First-principles data

formula  space group  functional  powder-averaged static SHG coefficient [pm/V]  max. static d_eff (all polarizations parallel) [pm/V]
VBO₄  I-4, #82  r2SCAN, static, by perturbation theory  7.15  9.77